{"compound": "Sr4TaNb3O14", "space_group": "Amm2", "method": "GGA-PBEsol", "enthalpy of formation [eV per atom]": -3.08}
{"compound": "C2SSc4Se", "space_group": "P-6m2", "system": "phosphorus-for-carbon substitution, 1 of 8 replaced", "method": "r²SCAN", "ΔE_sub [eV]": -1.23}
{"compound": "CrMn2Ni", "space_group": "Fm-3m", "system": "Au substituting for Ni, 1 in 8", "method": "r²SCAN", "remark": "doubtful", "N(E) within ~0.4 eV of E_F [states/eV per atom]": 0.763, "spin polarization P close to the Fermi level [%]": -4.68, "total spin magnetic moment of the cell [μB]": 43.85, "highest spin magnetic moment among all atomic sites [μB]": 3.493}
{"compound": "Ga2Hf6Pd", "space_group": "P-62m", "system": "neutral argon interstitial, supercell size: 27 atoms", "method": "GGA-PBEsol", "N(E) within ~0.4 eV of E_F [states/eV per atom]": 0.767}
{"compound": "Al3As2Sb", "space_group": "Pm", "system": "beryllium-for-aluminum substitution (site 4 of 6), 1 of 12 replaced", "method": "GGA-PBEsol", "calculated largest spacing between adjacent energy levels near the Fermi level [eV]": 0.635, "calculated E_LUMO − E_HOMO [eV]": 0.000}
{"compound": "F5NiY", "space_group": "C2/c", "system": "(110) face, 10.1 Å thick", "method": "HSE", "remark": "not the ground state", "ionization potential [eV]": 9.50}
{"compound": "Mo3Nb", "space_group": "Fm-3m", "system": "(110) face, 6.7 Å thick", "method": "GGA-PBEsol", "workfunction [eV]": 4.78}
{"compound": "MnNbPt14", "space_group": "P4/mmm", "method": "r²SCAN", "length of lattice vector a [Å]": 5.573, "unit-cell parameter c [Å]": 7.886}